With r2SCAN+rVV10, we obtain for a single Se atom interacting with a perfect free-standing monolayer of 1H-MoS2 (translocation transition state) (remark: bonds of the sheet break open; the guest pulls one of the sheet's atoms from its place) an energy penalty for distortion of the host sheet of 9.55 eV and a total magnetic moment μ_tot (spin contribution) of 0.00 Bohr magnetons. With r2SCAN+rVV10, we obtain for single Pb atom on free-standing ML h-BN with an N-rich 5-7 tilt grain boundary (N-N bonds, misorientation 21.8°) (saddle-point geometry for through-sheet diffusion) a structural deformation energy of the sheet of 10.08 eV. Calculations on single Zr atom on Se-deficient freestanding monolayer 1T-PtSe2, with a closest pair of Se atoms removed from the top and bottom surfaces (saddle-point geometry for through-sheet diffusion) with r2SCAN+rVV10 yield a structural deformation energy of the sheet of 3.38 eV. Calculations on one Re atom on free-standing monolayer 1H-MoTe2 with one Mo vacancy (at the transition state for passing through) with r2SCAN+rVV10 yield a structural deformation energy of the sheet of 3.57 eV.